r2SCAN gives Sr2SmNbO6 (P21/c) an elastic modulus c11 of 225 GPa, an elastic modulus c12 of 117 GPa, an elastic modulus c13 of 87.3 GPa, an elastic modulus c22 of 237 GPa, an elastic modulus c23 of 80.7 GPa and an elastic modulus c33 of 253 GPa.

r2SCAN predicts that Mg7PtGe2 (P3m1) has an elastic modulus c11 of 114 GPa, an elastic modulus c12 of 48.2 GPa, an elastic modulus c13 of 26.9 GPa, an elastic modulus c33 of 118 GPa, an elastic modulus c44 of 35.5 GPa and an elastic modulus c14 of -10.0 GPa.

r²SCAN+rVV10 gives C8H10K2O10 (P21/c) an elastic modulus c46 of 5.3 GPa.

r2SCAN gives cobalt indium tantalum sulfide (CoInTaS3) (P21/m) an elastic modulus c11 of 49.4 GPa, an elastic modulus c12 of 14.7 GPa, an elastic modulus c13 of 25.6 GPa, an elastic modulus c22 of 127 GPa, an elastic modulus c23 of 31.1 GPa and an elastic modulus c33 of 107 GPa.

r2SCAN predicts that Y4Co3Ni (Pmm2) has an elastic modulus c44 of 37.4 GPa, an elastic modulus c55 of 32.2 GPa and an elastic modulus c66 of 35.0 GPa.

r2SCAN gives LaFeIn5 (P4/mmm) an elastic modulus c11 of 110 GPa, an elastic modulus c12 of 27.7 GPa, an elastic modulus c13 of 37.6 GPa, an elastic modulus c33 of 112 GPa, an elastic modulus c44 of 32.9 GPa and an elastic modulus c66 of 39.4 GPa.

r2SCAN predicts that intermetallic BaMg6Zn2 (P4/mmm) has an elastic modulus c11 of 61.0 GPa, an elastic modulus c12 of 20.5 GPa, an elastic modulus c13 of 33.3 GPa, an elastic modulus c33 of 39.6 GPa, an elastic modulus c44 of 37.3 GPa and an elastic modulus c66 of 22.4 GPa.

r2SCAN predicts that intermetallic V6Rh5Ir (C2/m) has an elastic modulus c46 of 23.4 GPa.